DFT results

With LDA (VWN), we obtain for Li$_{7}$Pt in Fm$\bar{3}$m (+3% biaxial (001) strain at constant perpendicular cell length) (remark: doubtful: the k-mesh, or the interpolation on it, may be too coarse) a DOS within ~0.2 eV of E$_{F}$ of 0.379 states/eV per atom. Calculations on Ag$_{2}$BaGeSi in I4mm with rSCAN yield a DOS within ~0.2 eV of E$_{F}$ of 0.355 states/eV per atom. Calculations on C$_{5}$Mo$_{2}$Ti$_{2}$W in R3m ((0001) biaxial strain, ε = -1.2%) with MS0 yield a DOS within ~0.2 eV of E$_{F}$ of 0.428 states/eV per atom. With PBEsol, we obtain for Ca$_{3}$CuRh in P2$_{1}$/m ((100) biaxial strain, ε = +1.6%) (remark: doubtful) a DOS within ~0.2 eV of E$_{F}$ of 0.364 states/eV per atom. With PBEsol, we obtain for VNi7 in Fm-3m (+2% biaxial strain in the (001) plane) a DOS within ~0.2 eV of E$_{F}$ of 1.264 states/eV per atom, a spin polarization near E$_{F}$ of -40.87 %, a largest local spin magnetic moment μ$_{spin}$ of 0.629 Bohr magnetons, a total energy per atom referenced to zero strain of 5.797 meV/atom and a ⟨σ$_{∥}$⟩ (tension positive) of 4.501 GPa. With HSE06, we obtain for Co$_{4}$MgZnZr$_{2}$ in Amm2 a DOS within ~0.2 eV of E$_{F}$ of 0.144 states/eV per atom. With MS-B86bl, we obtain for AlFeIrNi in Pmmm a DOS within ~0.2 eV of E$_{F}$ of 0.586 states/eV per atom, an avg. Fermi velocity v$_{F}$ of 3.571 10⁵ m/s, a spin polarization near E$_{F}$ of -43.79 % and a largest local spin magnetic moment μ$_{spin}$ of 2.858 Bohr magnetons. Calculations on Cr$_{2}$N$_{5}$VZr$_{2}$ in R3m (at the lattice parameters of Ti$_{2}$VCr$_{2}$N$_{5}$) with r2SCAN (remark: doubtful) yield a DOS within ~0.2 eV of E$_{F}$ of 0.357 states/eV per atom, a spin polarization near E$_{F}$ of -50.08 % and a largest local spin magnetic moment μ$_{spin}$ of 2.385 Bohr magnetons. Calculations on an ultrathin sheet of ReMo2WS8 (-1% uniaxial strain along a shortest lattice vector) with LDA yield a DOS within ~0.2 eV of E$_{F}$ of 0.448 states/eV per atom. With N12, we obtain for GeSi$_{4}$Sn$_{3}$ in P3m1 a DOS within ~0.2 eV of E$_{F}$ of 0.022 states/eV per atom. With PBEsol, we obtain for Pd$_{2}$Si$_{3}$ in P6$_{3}$/mmc a DOS within ~0.2 eV of E$_{F}$ of 0.274 states/eV per atom. Calculations on AuCo$_{4}$Ta in F$\bar{4}$3m with PBEsol yield a DOS within ~0.2 eV of E$_{F}$ of 1.467 states/eV per atom, a spin polarization near E$_{F}$ of -59.39 %, a G$_{Hill}$ of 107.1 GPa, a VRH Young's modulus of 280.3 GPa, a stiffness matrix element C11 of 378.8 GPa and a stiffness matrix element C12 of 176.1 GPa. With HSE06, we obtain for UAu2Ge2 in I4/mmm (remark: not the ground state) a DOS within ~0.2 eV of E$_{F}$ of 0.219 states/eV per atom, a spin polarization near E$_{F}$ of 17.78 % and a largest local spin magnetic moment μ$_{spin}$ of 2.696 Bohr magnetons. Calculations on Ca$_{2}$N$_{2}$Ni in C2/m (+1% axial strain in the [010] direction) with PBEsol yield a DOS within ~0.2 eV of E$_{F}$ of 0.397 states/eV per atom, a total energy per atom referenced to zero strain of 0.763 meV/atom and a σ$_{uniaxial}$ (tensile > 0) of 1.699 GPa. Calculations on Cd$_{2}$SeTe in P4/nmm with WC yield a DOS within ~0.2 eV of E$_{F}$ of 0.355 states/eV per atom. With LDA, we obtain for CrVZrN3 in P3m1 a DOS within ~0.2 eV of E$_{F}$ of 0.552 states/eV per atom, a spin polarization near E$_{F}$ of 2.76 %, a G$_{Hill}$ of 162.2 GPa, a VRH Young's modulus of 412.3 GPa, a stiffness matrix element C11 of 519.0 GPa and a stiffness matrix element C12 of 186.1 GPa.